InGaN2 (Cm), -1.5% uniaxial strain along [001] by GFN1-xTB (tight binding) => cell volume per atom 14.8 Å3/atom
W5Ge4Si6 (Cm), (001) in-plane biaxial strain of +1% by MACE-MPA-0 (machine-learned potential) => cell volume per atom 14.4 Å3/atom